Calculated properties

Compound  Space group  System  Theory  Remark  Result
α-KB₃H₈  -  n-type conduction  r2SCAN with spin–orbit coupling  -  Seebeck coefficient at 600 K (doping 1e+18 per cm³) -769 μV/K; Seebeck coefficient at 600 K (doping 1e+19 per cm³) -570 μV/K; Seebeck coefficient at 600 K (doping 1e+20 per cm³) -373 μV/K; Seebeck coefficient at 600 K (doping 1e+21 per cm³) -180 μV/K
monoclinic YP₃O₉  Cc  p-type transport  HSE06 with spin–orbit coupling  The holes are so heavy that they may hop rather than move in bands, which the calculation assumes  Seebeck coefficient at 600 K (doping 1e+18 per cm³) 782 μV/K; Seebeck coefficient at 600 K (doping 1e+19 per cm³) 584 μV/K; Seebeck coefficient at 600 K (doping 1e+20 per cm³) 385 μV/K; Seebeck coefficient at 600 K (doping 1e+21 per cm³) 184 μV/K
orthorhombic SrAlB₃O₇  Cmme  n-type conduction  HSE06 with spin–orbit coupling  -  Seebeck coefficient at 600 K (doping 1e+18 per cm³) -549 μV/K; Seebeck coefficient at 600 K (doping 1e+19 per cm³) -352 μV/K; Seebeck coefficient at 600 K (doping 1e+20 per cm³) -170 μV/K; Seebeck coefficient at 600 K (doping 1e+21 per cm³) -58 μV/K
orthorhombic HgCd₂SeS₂  Cmc2₁  p-type transport  r2SCAN with spin–orbit coupling  The undoped crystal's own electrons and holes change the coefficient by 10 μV/K or more up to 10¹⁸ per cm³ at 900 K, and the second set's often at heavier doping and lower temperature too. Those values hang on the gap, and on giving electrons and holes the same relaxation time. r2SCAN usually makes a gap too narrow. HSE06 gives these bands a gap of 1.34 eV  Seebeck coefficient at 600 K (doping 1e+18 per cm³) 648 μV/K; Seebeck coefficient at 600 K (doping 1e+19 per cm³) 452 μV/K; Seebeck coefficient at 600 K (doping 1e+20 per cm³) 262 μV/K; Seebeck coefficient at 600 K (doping 1e+21 per cm³) 110 μV/K
HfSe2  R-3m  holes  HSE06 with spin–orbit coupling  -  Seebeck coefficient at 600 K (doping 1e+18 per cm³) 511 μV/K; Seebeck coefficient at 600 K (doping 1e+19 per cm³) 318 μV/K; Seebeck coefficient at 600 K (doping 1e+20 per cm³) 154 μV/K; Seebeck coefficient at 600 K (doping 1e+21 per cm³) 54 μV/K
triclinic CaBi₆O₄(PO₄)₄  P1̄  p-type transport  r2SCAN with spin–orbit coupling  -  Seebeck coefficient at 600 K (doping 1e+18 per cm³) 771 μV/K; Seebeck coefficient at 600 K (doping 1e+19 per cm³) 572 μV/K; Seebeck coefficient at 600 K (doping 1e+20 per cm³) 374 μV/K; Seebeck coefficient at 600 K (doping 1e+21 per cm³) 176 μV/K
rhombohedral Ba₄Nb₂WO₁₂  R3m  p-type transport  r2SCAN with spin–orbit coupling  The holes are so heavy that they may hop rather than move in bands, which the calculation assumes  Seebeck coefficient at 600 K (doping 1e+18 per cm³) 838 μV/K; Seebeck coefficient at 600 K (doping 1e+19 per cm³) 640 μV/K; Seebeck coefficient at 600 K (doping 1e+20 per cm³) 441 μV/K; Seebeck coefficient at 600 K (doping 1e+21 per cm³) 241 μV/K
Ca2(CN2)F2  P-3m1  electrons  r2SCAN with spin–orbit coupling  -  Seebeck coefficient at 600 K (doping 1e+18 per cm³) -544 μV/K; Seebeck coefficient at 600 K (doping 1e+19 per cm³) -347 μV/K; Seebeck coefficient at 600 K (doping 1e+20 per cm³) -165 μV/K; Seebeck coefficient at 600 K (doping 1e+21 per cm³) -39 μV/K
BaAl2Te2Se2  Cccm  electrons  r2SCAN with spin–orbit coupling  -  Seebeck coefficient at 600 K (doping 1e+18 per cm³) -484 μV/K; Seebeck coefficient at 600 K (doping 1e+19 per cm³) -290 μV/K; Seebeck coefficient at 600 K (doping 1e+20 per cm³) -125 μV/K; Seebeck coefficient at 600 K (doping 1e+21 per cm³) -71 μV/K
Li2TaO3  C2/m  electrons  HSE06 with spin–orbit coupling  -  Seebeck coefficient at 600 K (doping 1e+18 per cm³) -718 μV/K; Seebeck coefficient at 600 K (doping 1e+19 per cm³) -520 μV/K; Seebeck coefficient at 600 K (doping 1e+20 per cm³) -323 μV/K; Seebeck coefficient at 600 K (doping 1e+21 per cm³) -135 μV/K
tetragonal Ba₃In₂O₆  I4/mmm  n-type conduction  r2SCAN with spin–orbit coupling  -  Seebeck coefficient at 600 K (doping 1e+18 per cm³) -478 μV/K; Seebeck coefficient at 600 K (doping 1e+19 per cm³) -284 μV/K; Seebeck coefficient at 600 K (doping 1e+20 per cm³) -119 μV/K
hexagonal Sr₄Zn₃F₁₄  P6̄2m  n-type conduction  HSE06 with spin–orbit coupling  -  Seebeck coefficient at 600 K (doping 1e+18 per cm³) -508 μV/K; Seebeck coefficient at 600 K (doping 1e+19 per cm³) -312 μV/K; Seebeck coefficient at 600 K (doping 1e+20 per cm³) -135 μV/K